DFT results

Within r2SCAN, Zr3NbBe3Si3 (Amm2) is found to have a net moment of 0.00 μB per atom.

Within r2SCAN, Na2MgSiS4 (Pc) is found to have a net moment of 0.00 μB per atom.